Calculated properties

Co in place of Sc at the Σ = 3 (112) symmetric tilt grain boundary (tilt axis [1-10]) in L1_2 Al3Sc, one impurity atom per 1.64 nm² / DFT-r2SCAN (remark: not checked against measurements) / ΔE_seg for the lowest-energy segregation site, bulk Al3Sc substitutional reference (negative = attractive) -1.28 eV